Simulation summary

TiNb5B6S6(0001) surface [P31m] by DFT (r2SCAN) → surface energy 0.04 J/m2
Ba2AgAu(015) surface [Amm2] by DFT (r2SCAN) → surface energy 0.46 J/m2
Li2PtF6 (lithium hexafluoroplatinate(IV)) [P-31m] by DFT (r2SCAN) → mean surface energy of the equilibrium shape 0.42 J/m², share of the equilibrium shape on its main form of face 53 %, flatness of the equilibrium shape 1, elongation of the equilibrium shape 1.2, sphericity of the equilibrium shape 0.93, formation energy of a 5 nm particle -2.303 eV per atom
CsPO3 (caesium metaphosphate) [Pnma] by DFT (r2SCAN) → net moment 0.00 μB/atom
Ca2Th5Si12 [P6/mmm] by r²SCAN+rVV10 → density 6.29 g/cm³, energy above competing phases 85 meV/atom, cohesive energy 5.50 eV/atom, states at Fermi level 0.45 per eV per atom
layered perovskite NaYTiO4 [P-421m], Na vacancy (V_{Na}) by the study of a defect (r²SCAN+rVV10, against HSE06's band edges) → defect's formation energy in mid-gap, under the growth that favours it 1.06 eV
Ba3Al5 [P63/mmc] by DFT (r2SCAN) → volume 29.4 Å³/atom
675 °C-annealed WS2 with a MoS2 content of 25% and tantalum doping of 10^20.62 cm⁻³ (growth conditions: 800 °C, anion share 1, 10^−4 bar hydrogen) by our DFT code (r²SCAN) (remark: hydrogen from H2 or its compound with the anion, whichever gives it the lower chemical potential; in holes, at the solubility limit) → log10 of the doping limit per cm³ 20.34
4H-SiC, doped with 10^20.55 cm⁻³ Al, grown at 2200 °C with anion share 1 by VASP (PBEsol with hybrid band edges) → log10 of the holes per cm³ 18.27, log10 of the compensating charge per cm³ 18.72, supersaturation 0.157 eV
STF-type SiO2 at 284 K and 2.2 bar, 20% Xe in Kr, emptied to 0.02 bar by VASP (rev-vdW-DF2) → working capacity 0.855 mmol/g, share released 64.2 %
Cd impurity in Ga30In6N36 by VASP (HSE06 on PBE+U geometries) → barrier to hole capture 0.0591 eV, log10 of the hole capture coefficient -5.25 cm³/s
NiThN2 [Cmcm] by DFT (r2SCAN) → volume 13.6 Å³/atom